PdSeO3, sheet by HSE06@PBE => computed E<sub>g</sub> 2.75 eV
trigonal beryllium dihydride (space group P3<sub>1</sub>21, trigonal) by GGA-PBE => computed E<sub>g</sub> 5.80 eV